LaSc$_{7}$ (Fm-3m, No. 225) by r2SCAN meta-GGA => nearest neighbours (La–Sc) 3.33 Å, nearest neighbours (Sc–Sc) 3.33 Å